First-principles data

Q: What does DFT (LDA) give for a tungsten dopant on a tantalum site in Ti3Ta2NbRu6 in P-3m1, trigonal (on 1 of 8 sublattice sites)?
A: The density of states within about 0.4 eV of the Fermi level is 1.100 states/eV per atom.

Q: What does DFT-HSE06 give for MgCdZn2Te4(11-20) surface in R3m, rhombohedral (11.0 Å thick film)?
A: The surface energy is 0.26 J/m2.

Task: estimate the MS1 result for a bismuth dopant on a silicon site in HfPtSi in Pnma, orthorhombic (on 1 of 8 sublattice sites) (remark: doubtful: it includes the strain energy of another functional's geometry).
Answer: substitution energy 3.14 eV

Q: What does TM give for AgAl(001) surface in Pmmn, orthorhombic (4.7 Å thick film) (remark: doubtful: it includes the strain energy of another functional's geometry)?
A: The surface energy is 1.68 J/m2.

Q: What does DFT-r2SCAN give for Rh4Pt(001) surface in I4/m, tetragonal (7.6 Å thick film)?
A: The mean distance to the nearest neighbour is 2.644 Å, the distance between the film's outermost nuclei is 5.697 Å and the shortest distance between two atoms is 2.634 Å.

Task: estimate the MVS result for a zinc dopant on a silicon site in B20 ruthenium monosilicide (on 1 of 16 sublattice sites).
Answer: computed gap between filled and empty levels 0.000 eV

Q: What does DFT-HSE06 give for Cs2GeCl5Br(100) surface in I4mm, tetragonal (7.3 Å thick film)?
A: The computed band gap is 3.51 eV.

Task: estimate the HSE12 result for the (100) surface of CrAsTe in Pca21 (12.6 Å film).
Answer: largest spin moment on one atom 3.365 μB

Task: estimate the DFT-PBEsol result for CaMg4Ag2(001) surface in P42/mnm, tetragonal (4.5 Å thick film) (remark: doubtful).
Answer: density of states within about 0.2 eV of the Fermi level 0.497 states/eV per atom

Q: What does WC+SOC give for L12 TaRh3(111) surface (13.3 Å thick film)?
A: The work function is 5.02 eV.

Q: What does MACE-MPA-0 (machine-learned potential) give for Y8Co3CuS4 in Cm, monoclinic?
A: The shear modulus (Hill average) is 44.20 GPa, the Young's modulus (Hill average) is 111.1 GPa, the highest zone-centre vibration of the computed cell is 270.2 cm⁻¹, the energy of mixing from Y2CuS and Y2CoS in the Cmcm structure is 3.602 meV/atom, the Poisson's ratio (Hill average) is 0.256 and the longitudinal speed of sound in a polycrystal is 5.058 km/s.

Q: What does DFT-PBEsol give for a silver dopant on an iridium site in Ca2La2Ir in P2/m, monoclinic (on 1 of 6 sublattice sites)?
A: The density of states within about 0.4 eV of the Fermi level is 1.074 states/eV per atom.

Task: estimate the TM result for the (100) surface of SrIr2As2 in I4/mmm (4.0 Å film).
Answer: work function 4.50 eV

Q: What does GW (G0W0 from r²SCAN) give for a carbon dopant on an oxygen site (site 2 of 4) in CaGa4O7 in C2/c, monoclinic (x_C = 7.14%)?
A: The computed widest gap near the Fermi level is 4.146 eV and the computed gap between filled and empty levels is 4.146 eV.

Experiment gives BAs (cubic, F-43m) a band gap of 2.1 eV (single crystal, (110) face, approximate, interior of cleaved surface, p-type, possible tip-induced band bending, scanning tunnelling spectroscopy).
Task: estimate the HSE06@PBE result for the (110) surface of cubic BAs in F-43m (16.9 Å film).
Answer: computed band gap 1.06 eV

Task: estimate the DFT-HSE06 result for a (10-10) film of Y3PdAl3Si2 (about 12 Å thick (on the ordered crystal's own axes), with La for the outermost Y).
Answer: density of states within about 0.2 eV of the Fermi level 0.188 states/eV per atom